First-principles data

RuCl4 + Si → RuCl3 + SiCl reaction with all species adsorbed on Ru(0001) by rev-vdW-DF2 (remark: this method puts whole depositions too far uphill) => reaction energy (each species adsorbed separately) 0.29 eV